DFT results

Crystal & System & Theory & Length of the longest C-O bond within the adsorbed species [Å] \\
\hline
Ir(C$_2$H$_4$)$_2$(acac) adsorbate on Ir(111) in the presence of 7.4 pre-adsorbed O atoms per nm² & 1.61 nm² cell, acac: acetylacetonate & rev-vdW-DF2 & 1.43 \\